We ran DFT-r2SCAN on Sc3Ru2Zn in P4/mmm and found that its formation energy per atom is -0.59 eV per atom.
We ran r2SCAN+D3(BJ) on BiVO₅ in C2/c and found that its formation energy per atom is -1.61 eV per atom.
We ran r2SCAN+rVV10 on RhIn2 in P4/mmm (remark: doubtful: it includes the strain energy of another functional's geometry) and found that its formation energy per atom is -0.40 eV per atom.
When RhRuTi₂ in Fm-3m is calculated with PET-OMat-S (machine-learned potential), the formation energy per atom is -0.72 eV per atom.
We ran SevenNet-l3i5 (machine-learned potential) on Mg2SnGeO6 in R3 and found that its formation energy per atom is -2.09 eV per atom.
We ran DFT-PBEsol on Zn₅S₄Se in Imm2 and found that its formation energy per atom is -0.79 eV per atom.
We ran DFT-r2SCAN on In₅Ag in P4/mmm and found that its formation energy per atom is 0.01 eV per atom.
When NiPdIn₂ in P4/mmm is calculated with DFT-HSE06, the formation energy per atom is -0.44 eV per atom.
When AlCu₂Ta in P4/mmm is calculated with DFT-r2SCAN, the formation energy per atom is -0.12 eV per atom.
When VTaGe in P-62m is calculated with MACE-MPA-0 (machine-learned potential), the formation energy per atom is -0.37 eV per atom.
We ran DFT-HSE06 on Cu₂YMg in P6₃/mmc (remark: doubtful: it includes the strain energy of another functional's geometry) and found that its formation energy per atom is -0.22 eV per atom.
When MgZr2Sn in P4/mmm is calculated with WC, the formation energy per atom is -0.34 eV per atom.